## Sn<sub>2</sub>CGe (R3m), (11-20) face, film thickness 6.0 Å
RPBE results
ionization potential: 4.3 eV

## Mg<sub>4</sub>CaZnCl<sub>12</sub>, two-dimensional crystal
GGA-PBE results
ionization potential: 8.2 eV

## In2Ga2PAs3 (Cm), (010) surface, 4.1 Å film
PW91 results
ionization potential: 5.2 eV

## Ga<sub>4</sub>P<sub>2</sub>AsSb (R3m), (11-20) face, film thickness 4.1 Å
r²SCAN results
ionization potential: 5.5 eV

## AgCl, slab model of the (001) surface, thickness ≈ 11 Å, K substituted for the outermost Ag
PBE0@PBE results
ionization potential: 4.5 eV

## 2H delafossite CuAlO<sub>2</sub>, (11-20) face, film thickness 5.8 Å
GGA-PBE results
ionization potential: 4.8 eV

## Si<sub>2</sub>CGe (Pmn2<sub>1</sub>), (100) face, film thickness 10.1 Å
r²SCAN results
ionization potential: 5.1 eV

## KYF<sub>4</sub> (R-3m), (11-20) face, film thickness 6.0 Å
LDA results
ionization potential: 8.7 eV

## Na<sub>4</sub>MgTe<sub>2</sub>Cl<sub>2</sub> (I4/mmm), (100) face, film thickness 11.8 Å
HSEsol results
ionization potential: 4.8 eV

## HfSnS<sub>4</sub> (C2/m), two-dimensional crystal, 1-layer
GGA-PBE results
ionization potential: 6.5 eV

## HgCdSe<sub>2</sub> (P3m1), (11-20) face, film thickness 4.4 Å
GGA-PBE results
ionization potential: 5.7 eV

## Sn2GeS2Se4, neutral S vacancy (next to 2 Ge and 1 Sn) in a sheet, 27-atom cell
LDA results
remark: doubtful
ionization potential: 5.7 eV